Computed values

According to RPBE//rev-vdW-DF2, the loss of one H atom from adsorbed CH₃C(O)NCH₂ to the Ni(111) surface, leaving CH₃C(O)NCH* and H* has an activation barrier relative to the adsorbed reactant of 0.80 eV and an apparent activation energy relative to the gas-phase reactant of -0.07 eV.
At the HSE06 hybrid DFT level, a B–F defect pair (B_{C}–F_{C}) in 4H-silicon carbide (P6₃mc) (in its lowest form at each charge) (remark: not checked against measurements) shows a trace of the relaxation volume tensor for q = +2, E_F at the VBM of 9.2 Å³, a relaxation volume of the defect with charge +2, electron chemical potential at the CBM of 9.9 Å³, a slope of defect formation energy vs. (001) biaxial tensile strain, charge state +2, Fermi level at VBM of -349 meV/%, a rate of change of the formation energy with uniaxial-stress tensile strain along [100], q = +2, Fermi energy at the valence band edge, lowest value over orientations of -143 meV/% and a max ∂E_form/∂ε for [100] uniaxial stress, tension positive, maximum taken over orientations, charge state q = +2, ε_F = VBM of -128 meV/%.
According to r2SCAN meta-GGA, baddeleyite-type (P21/c) HfO₂ with 3.12% of O sites left empty and no charge compensation of the vacancies (stress-free, Hf32O62 cell) (remark: not checked against measurements) has a ΔE vs. Pca2_1 of -52.7 meV per formula unit.
According to r²SCAN+rVV10, a free-standing rock-salt (Fm-3m) MgO(100) slab with 7 cation layers (3×3 cell, bare) (remark: not checked against measurements) has an effective coordination number (ECoN) of cation layer 1, counted from the surface (average of the two surfaces) of 5.0, an effective coordination number (ECoN) of cation layer 2, counted from the surface (average of the two surfaces) of 6.0, an effective coordination number (ECoN) of cation layer 3, counted from the surface (average of the two surfaces) of 6.0 and an effective coordination number (ECoN) of cation layer 4, counted from the surface (average of the two surfaces) of 6.0.
According to ωB97M-V without VV10//ωB97X-D3(BJ), gaseous Cu(NHMe) (name: (methylamido)copper) has a permanent dipole moment (PDM) of 2.88 D.
According to transition-state theory on RPBE with r²SCAN+rVV10's prefactor, a single Nb adatom on a monolayer of Nb adopting the in-plane lattice of Mo(110) (remark: not checked against measurements; the added element's arrangement is assumed) has a per-path rate constant for hopping in the lowest-barrier direction at 25 °C of 7.5e+07 s⁻¹, a per-path rate constant for hopping in the lowest-barrier direction at 100 °C of 5.7e+08 s⁻¹, a per-path rate constant for hopping in the lowest-barrier direction at 250 °C of 5.8e+09 s⁻¹ and a per-path rate constant for hopping in the lowest-barrier direction at 400 °C of 2.1e+10 s⁻¹.
According to B2GP-PLYP-D3(BJ)//ωB97X-D3(BJ), the gas-phase dissociative ionization e⁻ + CF3CF=CHF → CF3CFCF⁺ (rearranged) + H + 2 e⁻ (parent molecule: (Z)-1,2,3,3,3-pentafluoropropene) (remark: this method's mean absolute error is over its lab check's limit) has a 0 K thermochemical threshold energy of 12.29 eV.
At the HSE06 (relaxed in HSE06) level, oxygen vacancy, amorphous InGaZnO₄, 3 K/ps cooling (168-atom sample no. 7) (remark: a learned potential made the glass; not checked against measurements) shows a long-range migration enthalpy E_m from the ground-state site, q = +2 of 1.34 eV.
At the RPBE//r²SCAN+rVV10 level, the reaction Sn(HCOO)3* + HCOOH(g) → Sn(HCOO)4* + H* (on O) at a top Sn atom (originally bonded to 5 O) on bare r-SnO₂(110) (r = rutile) (1.29 nm² cell) (remark: not checked against measurements; a state may be metastable; sensitive to the slab's thickness; the last uptake includes an O atom's return to its site) shows a reaction energy of the ligand's uptake of 0.48 eV.
According to r²SCAN-D4//PBE0-D3(BJ), the gas-phase reaction ZnMe(SiH3) → ZnMe + SiH3 has a DH_298 (bond dissociation enthalpy) of 273.7 kJ/mol.
According to rev-vdW-DF2, CF₃COOH on Ru(0001) bearing a (2×2) quarter layer of O at hcp sites (coverage 0.99 per nm², intact) (remark: not checked against measurements) has an energy of adsorption, negative when adsorption is favorable of -1.10 eV.
At the transition-state theory on optB88-vdW//r²SCAN+rVV10 level, the reaction [C4H7O]* + Ru(tmm)(CO)3 → [C4H7O]Ru(tmm)(CO)2* + CO (Ru(tmm)(CO)3 = tricarbonyl(trimethylenemethane)ruthenium) at a full inhibitor layer of butanal (bound by butanal → C4H7O* + ½ H2; 4.0 per nm²) on bare (110) face of tungsten (1.48 nm² cell, gas at 10 Pa) (remark: not checked against measurements; from a constrained structure, not a true saddle; the final products' energy is unknown; with estimated vibrations) shows a log10 of net reaction events per site per second at 150 °C, disregarding competing reactions of -32.5, a log10 of net reaction events per site per second at 250 °C, disregarding competing reactions of -27.0 and a log10 of net reaction events per site per second at 350 °C, disregarding competing reactions of -23.1.
At the r2SCAN meta-GGA level, Ir substituting for Al at the Σ3 (112)[1-10] symmetric tilt grain boundary in CsCl-type IrAl (one antisite atom per 0.88 nm²) (remark: not checked against measurements) shows an E_seg,min (from a substitutional site in bulk IrAl, negative if bound) of -1.69 eV.
At the r²SCAN+rVV10 level, monoclinic (P21/c) Hf0.5Zr0.5O2 with Mg on 6.25% of the cation sites and compensating vacancies on 3.12% of the O sites (stress-free, one quasi-random Hf15Zr15Mg2O62 cell) (remark: not checked against measurements) shows a Hill-averaged bulk modulus of 203 GPa and a shear modulus (Voigt–Reuss–Hill average) of 94 GPa.
At the rev-vdW-DF2 level, gaseous Zr2(NMe2)6I2 (from the crystal with space group P-1, 2 formula units per primitive cell) shows a magnitude of the molecular dipole of 0.01 D, a mean distance between bonded zirconium and iodine atoms of 2.864 Å, a mean distance between bonded zirconium and nitrogen atoms of 2.169 Å and a mean bridged Zr-Zr distance of 3.466 Å.
According to PBE0-D3(BJ), gaseous TiF4(OMe2) has a closest Ti-F separation between the central atom and its ligands of 1.752 Å, a longest center-to-ligand Ti-F distance of 1.764 Å, a Ti-L bond length (L bound through O) of 2.263 Å, an IAO charge on the central Ti of 1.77 e and a net Bader charge on the Ti center of 2.50 e.
At the LAK on r²SCAN geometries level, gallium-doped germanium (Fd-3m) with a substitutional dopant concentration of 3.4×10²⁰ cm⁻³ (0.781 at.%) (periodic array of neutral dopants, at the undoped r2SCAN lattice, no spin-orbit coupling, conduction band edge taken at L) (remark: not checked against measurements) shows a ratio of doped to pristine band group velocity at the Fermi level, with supercell folding corrected for of 0.99, a spectral weight of the unfolded band at the Fermi surface of 96 %, a gallium admixture in the band at the Fermi energy of 1.8 % and a projected weight of the undoped band on the atom to be replaced, at the Fermi surface of 0.8 %.
At the RPA@PBEsol//r²SCAN+rVV10 level, adsorbed TiCl₄ on β-Ga₂O₃(010) after fluorination to 2.9 terminal plus 8.7 bridging F per nm² (coverage 0.73 per nm², intact) (remark: not checked against measurements; the surface is metastable, as it has a lower form) shows an energy of adsorption, negative when adsorption is favorable of -1.19 eV.
According to r²SCAN+rVV10, single Al adatom on a free-standing pristine 1H-MoTe₂ monolayer (at its deepest site) has a distance from the sheet's mid-plane of 0.00 Å, a QTAIM charge of Al of 1.81 e, a local magnetic moment on the Al atom from Hirshfeld partitioning of 0.00 μB, a total magnetic moment of 1 μB, a shortest Al-Mo distance of 2.53 Å and a shortest Al-Te distance of 2.60 Å.
At the scalar-relativistic r²SCAN level, an isolated pair of neutral Zr and Pd atoms (lowest electronic state found) shows an energy of the second-lowest electron configuration found relative to the lowest at r = 0.9 Å of 0.80 eV, an energy of the second-lowest electron configuration found relative to the lowest at r = 1 Å of 0.64 eV, an energy of the second-lowest electron configuration found relative to the lowest at r = 1.1 Å of 0.36 eV, an energy of the second-lowest electron configuration found relative to the lowest at r = 1.3 Å of 0.03 eV, an energy of the second-lowest electron configuration found relative to the lowest at r = 1.4 Å of 0.26 eV and an energy of the second-lowest electron configuration found relative to the lowest at r = 1.5 Å of 0.45 eV.
At the scalar-relativistic r²SCAN level, a free pair of neutral neon and cadmium atoms (lowest electronic state found, positive if the Cd end is positive) shows a dipole at 1.8 Å internuclear separation of -2.69 D, a dipole at 2 Å internuclear separation of -2.07 D, a dipole at 2.2 Å internuclear separation of -1.54 D, a dipole at 2.4 Å internuclear separation of -1.11 D, a dipole at 2.6 Å internuclear separation of -0.77 D and a dipole at 2.8 Å internuclear separation of -0.53 D.
According to r²SCAN+rVV10, a free-standing (110) film of 8 cation layers cut from tetragonal (P42/nmc) HfO2 (indexed on a 3.6 × 3.6 × 5.2 Å cell, with 2 × (O replaced by 2 F) on each face per 26 Å² cell) (remark: not checked against measurements; it may have no barrier to the lower form; only metastable) has an average Bader charge per cation in cation layer 7 from the higher-E_vac surface of 2.67 e and an average Bader charge per cation in cation layer 8 from the higher-E_vac surface of 2.76 e.
According to HSE06 on r²SCAN geometries (VASP), Mg on In's site at the intrinsic stacking fault on (111) in InP (F-43m) (charge -1, relative to its site in the bulk on the polar fault's lower-energy side) (remark: not checked against measurements; uncertain by about 0.005 eV from the potential step across the fault) has a relative energy of the site with local hexagonal stacking 0.4 Å from the fault midplane on the cation-face side of 0.010 eV and an E_site (hexagonal stacking, 3.0 Å from the fault midplane toward the anion face) of -0.005 eV.
At the rev-vdW-DF2 level, the reaction Ru(tmm)(CO)3* → Ru(CO)3* + tmm* on Al-terminated RuAl(100) (tmm: trimethylenemethane) (remark: this method missed its lab check; DFT didn't follow the whole path) shows an activation barrier relative to the adsorbed reactant of 0.27 eV and an apparent activation energy relative to the gas-phase reactant of -1.27 eV.
At the r²SCAN+rVV10 level, m-ZrO₂ (space group P21/c) with substitutional Y at 12.5% of cation sites and F at 6.25% of anion sites (stress-free, one quasi-random Zr28Y4O60F4 cell) shows a mean net Bader charge of Y of 2.25 e, a mean net Bader charge of Zr of 2.68 e, a mean net Bader charge of O of -1.35 e and a mean net Bader charge of F of -0.81 e.
At the DFT (PBEsol) level, Ca/Si co-substituted wurtzite AlN with cation-site fractions of 8.33% Ca and 8.33% Si ((0001) film at -1% biaxial strain, one quasi-random Al40Ca4Si4N48 cell) (remark: the same calculation in r2SCAN+rVV10 missed its lab check) shows an ε_∞ perpendicular to c of 4.71 and a high-frequency dielectric constant parallel to the c axis of 4.94.
At the DFT (PBEsol) level, an ordered substitutional alloy with Ti occupying 1/16 of the Si sites in silicon (Fd3̄m) (neutral Si15Ti cell of symmetry F-43m) shows an average lattice parameter a referred to the host unit cell of 5.482 Å.
At the HSE06 (partly with r²SCAN force constants) + T-matrix and Boltzmann transport level, a Mo atom occupying a B lattice site in cubic boron arsenide (charge +1, 2 unpaired electrons, no free-carrier scattering, 1e20 defects/cm³) (remark: the same calculation in r2SCAN missed its lab check on dopants that give free carriers; leaves out scattering by the defect's spin or reorientation; from a small supercell, whose images affect the defect strongly) shows a lattice thermal conductivity at 300 K with a boundary scattering length of 20 nm of 17.4 W/m-K, a lattice thermal conductivity at 300 K with a boundary scattering length of 100 nm of 40.9 W/m-K and a lattice thermal conductivity at 300 K with a boundary scattering length of 1000 nm of 68.7 W/m-K.
According to HSE06 hybrid DFT, one N atom replacing one O atom in amorphous In-Ga-Zn oxide (In:Ga:Zn atomic ratio 2:2:1) (at an O site originally bonded to Ga at 1.83 Å, Zn at 1.99 Å, In at 2.18 Å) (remark: a learned potential made the glass; not checked against measurements, and a related check on crystals missed; one site in one model) has a (1+/1-) thermodynamic transition level above the valence band edge of 1.62 eV.
According to rev-vdW-DF2, the transfer of one hydrogen atom from adsorbed MoO(OH)N to the Mo/N-terminated β-Mo₂N(001) surface to leave adsorbed MoO₂N has a d(O–H) at the transition state for the bond being cleaved of 1.32 Å, a ν‡ (magnitude of the imaginary frequency, fixed slab) of 1378 cm-1, a net atomic Bader charges summed over the adsorbate in the transition state of -1.16 e and a ZPE correction to E_a,fwd of -0.11 eV.
According to PBE0-D3(BJ) on r²SCAN+rVV10 geometries, the reaction Si-C + HF → Si-F + H-C of one molecule with one Si-C bond in hydrogenated amorphous silicon-carbon alloy (a-SiC:H) with 42 at.% H (model composition Si₄₀C₄₄H₆₀) (at one 1.91 Å bond picked for a low product, with the attacked Si bonded to 1 H and 3 C, and the leaving C to 1 H and 3 Si at angles of 101°, 103° and 131° to the bond) (remark: the glass is a bond-switching model) has a calculated gamma-point energy gap of the simulation cell before exposure to the molecule of 4.47 eV, a calculated cell bandgap at the Γ point with the molecule adjacent, prior to reaction of 4.48 eV, a calculated transition-state band gap at Γ of 4.45 eV and a calculated Γ-point band gap of the product supercell of 4.46 eV.
At the r²SCAN-D4//ωB97X-D3(BJ) level, gaseous Hf(NEtMe) (name: (ethylmethylamido)hafnium) (remark: not checked against measurements) shows a vertical IE of 5.91 eV and an adiabatic IP of 5.79 eV.